1. amorphous InGaZnO4 (cooled at 270 K/ps), Zn atom (neighbours O at 1.83, 1.88 and 1.97 Å; nearest metal Zn at 2.80 Å; 2.24 Å from the defect) at interstitial H (charge +1; as a hydroxyl; nearest metals Zn at 2.2 Å, Ga at 2.4 Å, Zn at 2.6 Å, Zn at 2.7 Å and In at 2.7 Å): LAK ΔSCF on r²SCAN geometries (remark: not checked against measurements; a learned potential made the glass; without the cell's charged background, about 0.2 eV higher per unit of positive charge) Zn 2p binding energy relative to the average for zinc in the defect-free film 1.10 eV
2. non-crystalline In–Ga–Zn oxide with [In]:[Ga]:[Zn] = 10:1:1, Zn atom (neighbours O at 1.91, 1.96, 2.02 and 2.08 Å; nearest metal In at 3.06 Å; 2.66 Å from the defect) at interstitial H (charge +1; as a hydroxyl; nearest metals In at 2.5 Å, In at 2.7 Å, Zn at 2.7 Å, In at 2.9 Å and In at 3.1 Å): LAK ΔSCF on r²SCAN geometries (remark: not checked against measurements; a learned potential made the glass; without the cell's charged background, about 0.2 eV higher per unit of positive charge) Zn 2p binding energy relative to the average for zinc in the defect-free film 0.51 eV
3. non-crystalline In–Ga–Zn oxide with [In]:[Ga]:[Zn] = 1:1:2, Zn atom (neighbours O at 1.80, 1.87 and 2.01 Å; nearest metal In at 2.81 Å; 2.45 Å from the defect) at an O vacancy (charge +2; the missing O was bonded to 3 In and 1 Zn; nearest metals In at 2.1 Å, In at 2.2 Å, Zn at 2.4 Å, In at 2.8 Å and Zn at 3.5 Å): HSE06 ΔSCF on r²SCAN geometries (remark: not checked against measurements; a learned potential made the glass; includes a lasting rearrangement of the glass; without the cell's charged background, about 0.2 eV higher per unit of positive charge) Zn 2p binding energy relative to the average for zinc in the defect-free film 0.70 eV
4. non-crystalline In-Zn oxide of metal composition In:Zn = 1:3, Zn atom (neighbours O at 1.95, 2.00 and 2.05 Å; H at 1.69 Å; nearest metal Zn at 2.93 Å; 1.69 Å from the defect) at interstitial H (charge -1; as H on metal; nearest metals Zn at 1.7 Å, In at 1.9 Å, Zn at 2.6 Å, Zn at 2.8 Å and Zn at 3.2 Å): HSE06 ΔSCF on r²SCAN geometries (remark: not checked against measurements; a learned potential made the glass; usually not the lowest form at this charge; without the cell's charged background, about 0.2 eV higher per unit of positive charge) Zn 2p binding energy relative to the average for zinc in the defect-free film -0.08 eV
5. non-crystalline In-Zn oxide of metal composition In:Zn = 1:1, metal with a share of the trapped electrons at interstitial H (charge -1; with two electrons trapped on metals): LAK ΔSCF on r²SCAN geometries (remark: not checked against measurements; a learned potential made the glass; without the cell's charged background, about 0.2 eV higher per unit of positive charge; some sites may ionize in a larger cell; most sites include a lasting rearrangement of the glass; most sites are probably less stable than at charge +1) mean Zn 2p core-level binding-energy shift over 6 Zn sites (relative to the Zn mean in the defect-free film) -0.08 eV, Zn 2p XPS binding-energy shift from the element's average in the defect-free film (lowest of 6 sites occupied by Zn) -0.47 eV, maximum ΔE_B(Zn 2p) over 6 Zn-occupied sites, referenced to the mean for Zn in the defect-free film 0.17 eV
6. amorphous In-Ga-Zn oxide (In:Ga:Zn = 2:2:1), Zn atom (neighbours O at 1.91, 1.95, 1.96 and 2.07 Å; nearest metal Zn at 2.96 Å), defect-free, quenched sample 8: r²SCAN ΔSCF (remark: not checked against measurements; a learned potential made the glass) Zn 2p binding energy relative to the average for zinc in the defect-free film 0.09 eV
7. non-crystalline In–Ga–Zn oxide with [In]:[Ga]:[Zn] = 5:1:3, Zn atom (neighbours O at 1.90, 1.94, 1.99 and 2.02 Å; nearest metal Zn at 2.95 Å; 2.53 Å from the defect) at interstitial H (charge +1; as a hydroxyl; nearest metals Ga at 2.4 Å, Zn at 2.5 Å, Zn at 2.6 Å, Zn at 3.1 Å and Ga at 3.2 Å): r²SCAN ΔSCF (remark: not checked against measurements; a learned potential made the glass; includes a lasting rearrangement of the glass; without the cell's charged background, about 0.2 eV higher per unit of positive charge) Zn 2p binding energy relative to the average for zinc in the defect-free film 0.05 eV
8. non-crystalline In-Zn oxide of metal composition In:Zn = 1:2, Zn atom (neighbours O at 1.95, 2.00 and 2.06 Å; H at 1.60 Å; nearest metal Zn at 2.71 Å; 1.6 Å from the defect) at an O vacancy holding one H (charge -1; as H on metal; the missing O was bonded to 1 In and 3 Zn; nearest metals In at 1.9 Å, Zn at 1.9 Å, Zn at 2.3 Å, Zn at 2.4 Å and Zn at 3.6 Å): LAK ΔSCF on r²SCAN geometries (remark: not checked against measurements; a learned potential made the glass; it may ionize in a larger cell; metals trap two of the electrons, and in HSE06 such forms are almost never as stable as charge +1; without the cell's charged background, about 0.2 eV higher per unit of positive charge) Zn 2p binding energy relative to the average for zinc in the defect-free film 0.21 eV
9. non-crystalline In–Ga–Zn oxide with [In]:[Ga]:[Zn] = 2:1:1, Zn atom (neighbours O at 1.91, 1.93 and 1.99 Å; H at 1.66 Å; nearest metal Zn at 2.74 Å; 1.66 Å from the defect) at an O vacancy holding one H (charge -1; as H on metal; the missing O was bonded to 2 In and 2 Zn; nearest metals Zn at 1.5 Å, Zn at 2.1 Å, In at 2.5 Å, In at 2.5 Å and In at 2.9 Å): LAK ΔSCF on r²SCAN geometries (remark: not checked against measurements; a learned potential made the glass; it may ionize in a larger cell; metals trap two of the electrons, and in HSE06 such forms are almost never as stable as charge +1; includes a lasting rearrangement of the glass; without the cell's charged background, about 0.2 eV higher per unit of positive charge) Zn 2p binding energy relative to the average for zinc in the defect-free film -0.12 eV
10. non-crystalline In–Ga–Zn oxide with [In]:[Ga]:[Zn] = 1:3:2, Zn atom (neighbours O at 2.00, 2.05, 2.06, 2.10 and 2.12 Å; nearest metal Ga at 2.96 Å), no defects, quench #4: HSE06 ΔSCF on r²SCAN geometries (remark: not checked against measurements; a learned potential made the glass) Zn 2p binding energy relative to the average for zinc in the defect-free film -0.21 eV
11. non-crystalline In–Ga–Zn oxide with [In]:[Ga]:[Zn] = 1:1:4, Zn atom (neighbours O at 1.92, 1.99, 2.06 and 2.16 Å; nearest metal Ga at 2.88 Å; 2.24 Å from the defect) at an O vacancy (charge +2; the missing O was bonded to 1 Ga and 3 Zn; nearest metals Zn at 2.2 Å, Zn at 2.4 Å, Ga at 2.4 Å, Zn at 2.6 Å and Ga at 3.1 Å): LAK ΔSCF on r²SCAN geometries (remark: not checked against measurements; a learned potential made the glass; without the cell's charged background, about 0.2 eV higher per unit of positive charge) Zn 2p binding energy relative to the average for zinc in the defect-free film 0.72 eV
12. non-crystalline Ga-Zn oxide of metal composition Ga:Zn = 1:1, Zn atom (neighbours O at 1.93, 2.00 and 2.01 Å; H at 1.69 and 2.09 Å; nearest metal Ga at 3.11 Å; 1.69 Å from the defect) at an O vacancy holding two H (charge 0; as two H on metals; the missing O was bonded to 2 Ga and 1 Zn; nearest metals Ga at 1.8 Å, Zn at 1.9 Å, Ga at 2.2 Å, Zn at 3.2 Å and Ga at 3.2 Å): LAK ΔSCF on r²SCAN geometries (remark: not checked against measurements; a learned potential made the glass) Zn 2p binding energy relative to the average for zinc in the defect-free film -0.16 eV
13. wurtzite ZnO, vacancy on the Zn sublattice, charge -2, atom: Zn with 4 O at 1.88 to 2.02 Å, 3.2 Å from the defect: r²SCAN ΔSCF (remark: such values missed their lab check, which had only other elements) Zn 2p core-level shift relative to the perfect crystal -1.01 eV, Zn 2p initial-state CLS vs. defect-free bulk -0.99 eV, ΔE_B(Zn 2p) due to final-state effects (vs. the pristine host) -0.02 eV
14. amorphous Ga-Zn oxide (Ga:Zn = 1:5), metal atom (of those within 4 Å) whose 1s level changes most at an O vacancy (charge +2): HSE06 ΔSCF on r²SCAN geometries (remark: not checked against measurements; a learned potential made the glass; without the cell's charged background, about 0.2 eV higher per unit of positive charge; some sites include a lasting rearrangement of the glass) mean Zn 2p core-level binding-energy shift over 7 Zn sites (relative to the Zn mean in the defect-free film) 0.85 eV, Zn 2p XPS binding-energy shift from the element's average in the defect-free film (lowest of 7 sites occupied by Zn) -0.19 eV, maximum ΔE_B(Zn 2p) over 7 Zn-occupied sites, referenced to the mean for Zn in the defect-free film 1.36 eV